| Crystal | Case | Functional | Remark | Result |
|---|---|---|---|---|
| (0001) face of beta-Si$_3$N$_4$ bearing 6.0 chlorine atoms and 6.0 NH groups per square nanometer | etch step (*N)SiCl3 + HF(g) → *NH + SiCl3F(g) (HF breaking the last Si-N back bond; once the site has reacted with 2 HCl), 1.50 nm² supercell | r²SCAN+rVV10 | not checked against measurements; includes the strain of a crowded layer | adsorption energy before reaction (negative if bound) -0.32 eV; reaction energy (from the separated reactants to the separated products) -1.61 eV; reaction energy (from the separated reactants to the adsorbed products, before desorption) -2.10 eV; desorption energy of the gaseous product 0.49 eV |
| a-InGaZnO$_4$ (6.9 OH/nm²) | reaction OH* + EtSH → SEt* + H2O (surface group's replacement), 1.16 nm² surface cell | r²SCAN+rVV10 | not checked against measurements; one patch of a glass that a learned potential made | adsorption energy before reaction (negative if bound) -0.84 eV; reaction energy (from the separated reactants to the separated products, at the best site found) -0.64 eV; reaction energy (from the separated reactants to the adsorbed products, before desorption) -1.00 eV |
| Si(111), with one OH on each top Si atom | reaction O-H* + SiH3(NiPr2) → O-SiH3* + HNiPr2 (first ligand exchange), 1.15 nm² surface cell | rev-vdW-DF2//r²SCAN+rVV10 | not checked against measurements | adsorption energy before reaction (negative if bound) -0.55 eV; reaction energy (from the separated reactants to the separated products) -0.72 eV; reaction energy (from the separated reactants to the adsorbed products, before desorption) -1.03 eV; desorption energy of the gaseous product 0.32 eV |
| hydroxylated rutile SnO2(110), with 4.7 terminal OH and 4.7 bridging OH per nm² | reaction O-InEt2* + H2O → O-InEt(OH)* + C2H6 (co-reactant's ligand exchange; following O-H* + InEt3 → O-InEt2* + C2H6; the grafted In is bonded to one O and one OH of the surface), 1.29 nm² cell | rev-vdW-DF2//r²SCAN+rVV10 | not checked against measurements; sensitive to the slab's thickness | adsorption energy before reaction (negative if bound) -0.74 eV; reaction energy (from the separated reactants to the separated products) -0.98 eV; reaction energy (from the separated reactants to the adsorbed products, before desorption) -1.20 eV; desorption energy of the gaseous product 0.22 eV |